1. CsKSb2SSe3 in P1, -2.25% biaxial strain in the (001) plane, other dimensions held: r2SCAN static dielectric constant ε0 16
2. Cd₈SeTe₇ in P-4m2: HSE12 calculated minimum direct band gap 1.716 eV
3. orthorhombic Cu2GeSe3 in Imm2, +1% biaxial strain in the (010) plane, other dimensions held: r2SCAN calculated Eg 0.0 eV [measured: unstrained Cu2GeSe3 (Imm2): band gap 0.8 eV (thermal gap)]
4. Mg2Ge2PBiAs2 in C2: MACE-MPA-0+D3(BJ) (machine-learned potential) cell volume per atom 26 Å3/atom
5. Ga₂AlPAs₂ in I-4m2: LAK calculated minimum direct band gap 2.133 eV
6. NbRu₇ in P-6m2: HSE06 cell volume per atom 14 Å3/atom
7. Hg₄SSeTe₂ in I-42m: HSE06 calculated Eg 0.0 eV
8. CsMnAs in P4/nmm: r2SCAN+D3(BJ) (remark: not the ground state; doubtful: it relaxed to a cell whose proportions differ from the given one's by over 8%) heat of formation -0.6 eV/atom
9. La₈Se₁₁S in Pm: r2SCAN average electron effective mass 0.46 m₀
10. NbReSeTe₃ in P3m1: r2SCAN+rVV10 (remark: without LO-TO splitting) highest optical phonon frequency at Γ 278 cm-1
11. CaAuN in P4₂/mmc: r2SCAN density 7.895 g/cm3, mean nearest-neighbor separation 2.190 angstrom, a 3.973 angstrom, c-axis lattice parameter 6.691 angstrom, average nearest-neighbor distance at the 2-coordinate Au site 1.986 angstrom
12. NaAg₃Cl₃Br in P4/mmm: HSE06 calculated Eg 2.3 eV